First-principles data

| Compound | Space group | System | Method | CQ(¹¹⁵In) [MHz] | Integrated spin magnetization in the atom's Voronoi volume [electrons] |
|---|---|---|---|---|---|
| bixbyite In2O3 | Ia-3, No. 206 | complex formed by substitutional nitrogen on the oxygen site and substitutional magnesium on the indium site, charge +2, spin 1, on the In site with 6 O at a mean 2.19 Å, about C1 symmetry, nucleus: In with 5 O at 2.10 to 2.17 Å, 3.47 Å from the atom with the most spin | DD-PBE0 on HSE06 geometries | 244 | 0.006 |